- initially bare W(110), after adding 14.2 O per nm², one impact of a neutral 15 eV Ar atom, incident along the normal, on a line that passes 1.43 Å from O 1.2 Å above the top and 1.75 Å from O 1.2 Å above the top, slab at 0 K, depths below the host's highest atom, negative above it: r2SCAN molecular dynamics (remark: one trajectory, not a mean) r(projectile–nearest atom) at t = 64.6 fs 2.24 Å, r(projectile–nearest atom) at t = 77.4 fs 2.70 Å, r(projectile–nearest atom) at t = 89.4 fs 3.11 Å, r(projectile–nearest atom) at t = 101.3 fs 3.37 Å, r(projectile–nearest atom) at t = 113.1 fs 3.71 Å
- bare RuAl(110), Co atom (bonded to 4 C and Co, and to 2 Al of the surface) of intact adsorbed dicobalt hexacarbonyl tert-butylacetylene, coverage 1.00 per nm²: r2SCAN+rVV10 (remark: partly dissociated, with a bond stretched by over 18%; at best metastable, as a reacted form is lower) distance from Co to its nearest bonded C neighbour 1.75 Å, maximum bond distance r_max(Co–C) 2.22 Å, Co-Co bond distance 2.60 Å, length of the shortest bond from cobalt to surface aluminum 2.51 Å, longest Co–Al(surf) bond length 2.62 Å, perpendicular height above the outermost heavy atom of the adsorbate-free substrate 2.0 Å
- short-circuited Au/PbTiO3/Au heterostructure (tetragonal P4mm film, all layers (001)-oriented), 17 cation planes thick, PbO-terminated, fcc Au electrodes strained to the film, abrupt single-domain model: r2SCAN+rVV10 (remark: not checked against measurements) bulk-averaged out-of-plane polar cation–anion offset Δz_bulk 0.41 Å
- gaseous AlCl(OH2), name: aquachloroaluminium: binary-encounter-Bethe (BEB) theory on G0W0 levels//ωB97X-D3(BJ) (remark: not checked against measurements) electron energy E_max at peak ionization cross section 62 eV